Simulation summary

formula  symmetry  system  method  remark  effective mass of electrons [m_0]
WMoS2Te2  Cm  +0.75% biaxial strain in the (100) plane  DFT-r2SCAN  -  0.56
tetragonal ordered PbHf0.5Ti0.5O3  P4mm  -  TPSS  doubtful  0.97
orthorhombic ordered Hf0.25Zr0.75O2  C222  biaxially strained by -1.5% in the (100) plane  DFT-PBE  -  0.62
monoclinic InAu7O4  C2/m  -  TPSS  -  0.77